Task: estimate the MS0 result for ordered HfSe$_{1.5}$S$_{0.5}$ (P$\bar{3}$m1, no. 164) (remark: doubtful: it includes the strain energy of another functional's geometry).
Answer: formation energy -1.44 eV per atom

Task: estimate the GGA-PBEsol result for rutile-type RuO$_{2}$ (biaxially strained by +1% in the (110) plane).
Answer: phonon-limited resistivity at 300 K 38.1 μΩ cm
When unstrained RuO2 (P42/mnm) is measured, the resistivity is 50 μΩ cm (approximate value).

Task: estimate the DFT-LDA result for GeSiS2Se2 (C2) (remark: without LO-TO splitting).
Answer: highest zone-center phonon 519 cm⁻¹

Task: estimate the r²SCAN result for Al$_{2}$NP (Pmn2$_{1}$, no. 31) (under 12 GPa pressure).
Answer: lattice constant a 3.325 Å, lattice constant b 6.077 Å, lattice constant c 5.318 Å, density 3.058 g/cm³, mean distance to the nearest neighbour 1.971 Å and shortest distance from Al to its first shell of neighbours 1.875 Å